{"compound": "GaAl5As5P", "space_group": "Pm", "method": "PBE0", "remark": "doubtful: it includes the strain energy of another functional's geometry", "ΔH_mix relative to GaAl5As6 (Pmm2) and GaAl5P6 (Pmm2) [meV atom⁻¹]": 1.852}
{"compound": "GaAl5As2P4", "space_group": "Pm, monoclinic", "method": "LDA", "remark": "doubtful: it includes the strain energy of another functional's geometry", "ΔH_mix relative to GaAl5As6 (Pmm2) and GaAl5P6 (Pmm2) [meV atom⁻¹]": 4.139}